Calculated properties

* clean Ru(0001) surface, reaction [C2H5O]* + Ru(dmbd)(CO)3 → [C2H5O]Ru(dmbd)(CO)2* + CO (Ru(dmbd)(CO)3 = tricarbonyl(2,3-dimethylbutadiene)ruthenium) at a full inhibitor layer of ethanol (bound by EtOH → C2H5O* + ½ H2; 5.7 per nm²), less one molecule per cell,, slab cell with a surface area of 1.57 nm²: rev-vdW-DF2//r2SCAN+rVV10 (remark: not checked against measurements) reaction energy (from the separated reactants to the adsorbed products) -0.93 eV, reaction energy (from the separated reactants to the separated products) 0.22 eV